Simulation summary

Crystal & Symmetry & System & Functional & Remark & Result \\
\hline
Mo & Im-3m & free-standing 0.6 nm diameter [111] nanowire, 5 atoms per repeat & r2SCAN & this method missed its lab check on elements' work functions & work function 4.12 eV \\
cubic niobium metal & #229 & self-supporting film (orientation (110), thickness 0.94 nm), 4 monolayers & r2SCAN & this method missed its lab check on elements' work functions & work function 4.59 eV \\
H-covered Pd(111) at a coverage of 15.3 H atoms/nm², starting from the clean surface & - & periodic surface cell, 0.79 nm² in area & rev-vdW-DF2//r2SCAN+rVV10 & its electronic state is in doubt; r2SCAN+rVV10 missed its lab check on level shifts; r2SCAN+rVV10's magnetism here may be an artefact & work function Φ 5.54 eV; work function change relative to the unmodified surface 0.04 eV \\
Al(CH3)-covered Al/Rh-terminated RhAl(110) & - & slab area 1.01 × 10⁻¹⁴ cm² per cell & rev-vdW-DF2 & at best metastable in rev-vdW-DF2 & surface work function at 9.9 adsorbates/nm² 3.86 eV \\
atomic P adlayer on Cu(111) & - & slab area 0.9 × 10⁻¹⁴ cm² per cell & rev-vdW-DF2 & - & surface work function at 8.9 adsorbates/nm² 5.13 eV; average Bader charge per adsorbate at a coverage of 8.9 nm⁻² -0.14 e; surface work function at 11.1 adsorbates/nm² 5.03 eV; average Bader charge per adsorbate at a coverage of 11.1 nm⁻² -0.12 e; surface work function at 13.3 adsorbates/nm² 4.97 eV; average Bader charge per adsorbate at a coverage of 13.3 nm⁻² -0.10 e \\
orthorhombic titanium disilicide & #70 & self-supporting film (orientation (001), thickness 1.7 nm), a < b < c setting, 8 atomic planes, ordered N adatoms on the top face, coverage 5.1 nm⁻² & PBEsol on rescaled r2SCAN geometries & this method missed its lab check on elements' work functions & average work function of the top and bottom surfaces 4.06 eV \\
cubic elemental silver & #225 & freestanding NW (wire axis ∥ [100], D = 0.87 nm), 14 atoms/cell & RPBE on rescaled r2SCAN geometries & this method missed its lab check on elements' work functions & work function 3.76 eV \\
cubic cobalt aluminide & #221 & self-supporting film (orientation (110), thickness 0.2 nm), 1-atom-thick layer & RPBE on rescaled PBEsol geometries & this method missed its lab check on elements' work functions & work function 4.24 eV \\